DFT results

Nb₂MoZn in P4/mmm by r²SCAN -> calculated band gap 0.00 eV
MgTiAuIn in P4mm by r²SCAN -> states at the Fermi level per eV per atom of its element (Ti 3d) 0.82, states at the Fermi level per eV per atom of its element (Au 5d) 0.065, states at the Fermi level per eV per atom of its element (In 5s) 0.079, states at the Fermi level per eV per atom of its element (In 5p) 0.24